{"formula": "SiO2 film on (11-20)-oriented 4H-SiC", "case": "Si atom (bonded to 3 C at 1.90 to 1.96 Å and 1 Si at 2.52 Å; 2.2 Å from the defect's centre; 0.6 Å into the 4H-SiC from the interface) at an O vacancy with added H (charge -1; 0.8 Å into the amorphous SiO2 from the interface) in a stack", "xc": "HSE06", "remark": "one small model of the interface; its carriers may lie in a trap of the stack's own; the passivant doesn't stay bonded at the defect", "intrinsic-atomic-orbital (IAO) charge of Si (ground state) [e]": 0.71}
{"formula": "SiO2 on (001)-oriented Si", "case": "Si atom (bonded to 1 P at 2.29 Å and 3 Si at 2.33 to 2.36 Å; bonded to the added P; 2.5 Å into the Si from the interface) at a Si dangling bond (backed by two Si and one O) with P in place of the Si (charge 0; 1.1 Å into the Si from the interface) in a stack", "xc": "HSE06", "remark": "one small model of the interface", "intrinsic-atomic-orbital (IAO) charge of Si (ground state) [e]": -0.03}